Calculated properties

PBEsol+DMFT at 600 K with a fixed double counting, paramagnetic gives BFe3Sc3Si2 (P-62m) (double counting: fixed, bands: pbesol, kelvin: 600) a paramagnet's gap by DMFT of 0.0 eV, a mass enhancement by DMFT of 2.06, an electronic heat capacity coefficient γ by DMFT, per formula unit of 59.4 mJ/(mol K²), a paramagnet's largest lasting local moment along one axis by DMFT of 1.07 μB and a largest instantaneous local moment along one axis by DMFT of 2.06 μB.
r2SCAN+U gives Cu2NiO2 (C2/c) a bulk modulus of 82 GPa.
r2SCAN+U gives BMnO4Sr (Pnma) (remark: the magnetic order is undecided) a largest atomic moment of 3.29 μB, a magnetisation of 0.56 T and a lead of parallel spins over the best other order of 1 meV per magnetic atom.
r2SCAN predicts that RuSb3Sr3 (P1) has a density of 5.45 g/cm³, an energy above competing phases of 70 meV/atom, a cohesive energy of 3.69 eV/atom and a states at Fermi level of 0.22 per eV per atom.
r2SCAN+rVV10 gives As6Hf3Mo (Pmc2_1) (remark: the magnetic order is undecided) a largest atomic moment of 0.25 μB, a magnetisation of 0.00 T, a size of the spin polarisation at Fermi level of 0.00 % and a lead of parallel spins over the best other order of -1 meV per magnetic atom.
r2SCAN+U gives NiO6SiY2 (I4_1/acd) a density of 5.03 g/cm³ and an energy above competing phases of 84 meV/atom.
HSE06 gives AlCr4LiS8 (F-43m) a calculated band gap of 2.6 eV.
r2SCAN+rVV10 predicts that AlHTe (P2_1) has a formation energy of -0.3 eV/atom.